1. orthorhombic Ti4MgN5(010) slab (Immm, #71), slab thickness = 6.3 Å: r2SCAN+rVV10 surface energy σ 1.64 J/m2